DFT results

Task: estimate the r2SCAN+rVV10//rev-vdW-DF2 result for MoO<sub>2</sub>Br<sub>2</sub>* dissociation to MoOBr<sub>2</sub>* + O* on H/Mo(110) with 5.3 H atoms/nm² (periodic surface cell of 1.12 square nanometres) (remark: the same calculation in rev-vdW-DF2 missed its lab check on clean surfaces' barriers; the barrier may be too high, as the path starts above the reactants' lowest state).
Answer: apparent activation energy relative to the gas-phase reactant -5.24 eV and change in transition-state energy from the clean surface, with both energies relative to the gas 0.47 eV

Task: estimate the optB88-vdW//rev-vdW-DF2 result for the surface reaction Ru(acac)3(ads) → Ru(acac)2(ads) + acac(ads) on Ru(0001) at an initial H coverage of 5.0 nm⁻² (1.59 nm² cell, acac: acetylacetonate) (remark: the same calculation in rev-vdW-DF2 missed its lab check on clean surfaces' barriers; the search may have missed a lower arrangement of the layer; any barrier to entering the layer is left out; DFT didn't follow the whole path).
Answer: apparent activation energy relative to the gas-phase reactant -2.70 eV